Calculated properties

rutile GeO2 (P4_2/mnm), rhodium-on-germanium substitution, sublattice concentration 1/16 / DFT-PBEsol / total spin magnetic moment of the cell: 1 Bohr magnetons / max. atomic spin moment ms: 0.497 Bohr magnetons
RbKAuAs (rubidium potassium gold arsenide) (Ama2), cadmium-on-gold substitution, sublattice concentration 1/8 / DFT (r2SCAN) (remark: doubtful) / total spin magnetic moment of the cell: 0.250 Bohr magnetons / max. atomic spin moment ms: 0.013 Bohr magnetons
laitakarite (Bi4Se3) (R-3m), chromium-on-bismuth substitution (6-fold site), sublattice concentration 1/16 / DFT-PBEsol (remark: doubtful: the moment doesn't fit the electron count, so bands are partly filled on this k-mesh) / total spin magnetic moment of the cell: 3.444 Bohr magnetons / max. atomic spin moment ms: 3.770 Bohr magnetons
BaRhSbO6 (P312), Pd substituting for Rh, 1 in 6 / DFT-PBEsol / total spin magnetic moment of the cell: 11 Bohr magnetons / max. atomic spin moment ms: 1.000 Bohr magnetons
LiZrPdIn (F-43m), neutral Zr-on-Pd antisite, 32-atom cell / r2SCAN+D3(BJ) (remark: doubtful: the moment doesn't fit the electron count, so bands are partly filled on this k-mesh) / total spin magnetic moment of the cell: 3.539 Bohr magnetons / max. atomic spin moment ms: 0.923 Bohr magnetons
HP-clinoenstatite MgSiO3, iron-on-silicon substitution, x_Fe = 12.5% / PBEsol+SOC / total spin magnetic moment of the cell: 3.998 Bohr magnetons / max. atomic spin moment ms: 3.040 Bohr magnetons / magnitude of the largest atomic orbital magnetic moment: 0.006 Bohr magnetons
Rb4IrO4 (C2/m), neutral O vacancy, 36-atom cell / r2SCAN+rVV10 / total spin magnetic moment of the cell: 8 Bohr magnetons / max. atomic spin moment ms: 1.318 Bohr magnetons
N-phase NaNbO3, mercury-on-sodium substitution, sublattice concentration 1/8 / DFT (LDA) / total spin magnetic moment of the cell: 0.977 Bohr magnetons / max. atomic spin moment ms: 0.395 Bohr magnetons
BiNiF6 (bismuth nickel fluoride) (R-3), lead-on-bismuth substitution, sublattice concentration 1/4 / DFT-PBEsol (remark: doubtful) / total spin magnetic moment of the cell: 5 Bohr magnetons
GeS2 (P4_2/nmc), ruthenium-on-germanium substitution, sublattice concentration 1/8 / DFT (LDA) / total spin magnetic moment of the cell: 0.000 Bohr magnetons / max. atomic spin moment ms: 0.000 Bohr magnetons
Ba2Ag2SeTeF2 (P4mm), neutral hydrogen in an interstitial position, calculated in a cell of 32 atoms / EV93 / total spin magnetic moment of the cell: 0.999 Bohr magnetons / max. atomic spin moment ms: 0.202 Bohr magnetons
LaAuOS (Cmme), neutral oxygen vacancy, calculated in a cell of 32 atoms / DFT-PBEsol (remark: doubtful: the moment doesn't fit the electron count, so bands are partly filled on this k-mesh) / total spin magnetic moment of the cell: 1.041 Bohr magnetons / max. atomic spin moment ms: 0.038 Bohr magnetons
CdCN2 (R-3m), manganese-on-cadmium substitution, sublattice concentration 1/13 / DFT (r2SCAN) / total spin magnetic moment of the cell: 5 Bohr magnetons / max. atomic spin moment ms: 4.408 Bohr magnetons
Na2MnSnSe4 (sodium manganese tin selenide) (I-4), aluminum-on-manganese substitution, sublattice concentration 1/4 / SOGGA (remark: doubtful: it relaxed to a cell whose proportions differ from the given one's by over 8%) / total spin magnetic moment of the cell: 4.252 Bohr magnetons / max. atomic spin moment ms: 4.124 Bohr magnetons
Ag2CdSiS4 (Pmn21), Bi substituting for Cd, 1 in 4 / DFT-PBEsol / total spin magnetic moment of the cell: 1 Bohr magnetons / max. atomic spin moment ms: 0.286 Bohr magnetons
Ga3AlN4 (gallium aluminum nitride) (R3m), carbon-on-nitrogen substitution (site 4 of 4), sublattice concentration 1/16 / DFT (LDA) (remark: doubtful: the moment doesn't fit the electron count, so bands are partly filled on this k-mesh) / total spin magnetic moment of the cell: 0.638 Bohr magnetons / max. atomic spin moment ms: 0.329 Bohr magnetons
U2Ir2Sn (P4/mbm), In substituting for Sn, 25% In / hybrid DFT (HSE06) (remark: doubtful) / total spin magnetic moment of the cell: 16.97 Bohr magnetons
half-Heusler NbCoGe, tungsten-on-niobium substitution, sublattice concentration 1/8 / RS-DDH (remark: doubtful) / total spin magnetic moment of the cell: 0.249 Bohr magnetons / max. atomic spin moment ms: 0.054 Bohr magnetons
Co2TiO4 (Imma), neutral O vacancy (next to 3 Co and 1 Ti), 28-atom cell / DFT (r2SCAN) (remark: not the ground state) / total spin magnetic moment of the cell: 22 Bohr magnetons / max. atomic spin moment ms: 2.622 Bohr magnetons
γ-GaSe (R3m), V substituting for Ga (site 2 of 2), 12.5% V / rVV10 / total spin magnetic moment of the cell: 2 Bohr magnetons / max. atomic spin moment ms: 1.797 Bohr magnetons
pyrite-type SiN2, nickel-on-nitrogen substitution, sublattice concentration 1/32 / PBEsol+SOC / total spin magnetic moment of the cell: 0.999 Bohr magnetons / max. atomic spin moment ms: 0.457 Bohr magnetons / magnitude of the largest atomic orbital magnetic moment: 0.002 Bohr magnetons
Mg2GeSe4 (I-42m), neutral magnesium vacancy, calculated in a cell of 35 atoms / DFT (r2SCAN) / total spin magnetic moment of the cell: 2 Bohr magnetons / max. atomic spin moment ms: 0.233 Bohr magnetons
beta-MgMoO4 (C2/m), sodium-on-magnesium substitution (site 1 of 2), sublattice concentration 1/8 / DFT-PBEsol / total spin magnetic moment of the cell: 1 Bohr magnetons / max. atomic spin moment ms: 0.081 Bohr magnetons
CaAg2O4 (I41/a), Pd substituting for Ag, 1 in 8 / PBEsol+SOC / total spin magnetic moment of the cell: 0.978 Bohr magnetons / max. atomic spin moment ms: 0.412 Bohr magnetons / magnitude of the largest atomic orbital magnetic moment: 0.147 Bohr magnetons